First-principles data

Compound, System, Functional, Remark, Arrhenius activation energy of the reaction from the adsorbed state (250 °C) [eV], Log10 of the rate constant of the reaction from the adsorbed state in s⁻¹ (250 °C), Log10 of the reverse rate constant in s⁻¹ (250 °C), Log10 of the reaction probability per collision (250 °C)
bare Mo(110), "reaction [C6H5N]H* + Hf(NMe2)4 → [C6H5N]Hf(NMe2)3* + HNMe2 (Hf(NMe2)4 = tetrakis(dimethylamido)hafnium) at a full inhibitor layer of aniline (bound by aniline → C6H6N* + ½ H2; 2.6 per nm²), 1.54 nm² cell, gas at 10 Pa", transition-state theory on rev-vdW-DF2//r²SCAN+rVV10, not checked against measurements; with estimated vibrations, 1.37, -4.0, 1.9, -16.9